First-principles data

HSE06 predicts that a Pt-for-Al substitution in CuAu-ordered Ga0.5Al0.5As [#115] (alloy with ordered site occupancies) has a nearest-neighbour Pt–As distance, charge state +1 of 2.40 angstrom, an off-centre displacement of the Pt atom at charge +1 of 0.20 angstrom, a nearest-neighbour Pt–As distance, charge state 0 of 2.41 angstrom, an off-centre displacement of the Pt atom at charge 0 of 0.17 angstrom, a nearest-neighbour Pt–As distance, charge state -1 of 2.43 angstrom and an off-centre displacement of the Pt atom at charge -1 of 0.16 angstrom.